Simulation summary

gadolinium oxyselenide (P-3m1, No. 164), at 600 K; r²SCAN; median free path (heat carriers) 20 nm; median speed (heat carriers) 2.4 km/s; median lifetime (heat carriers) 8.9 ps
Ba2LiB5O10 (P21/m, No. 11); r²SCAN; static dielectric constant 8.3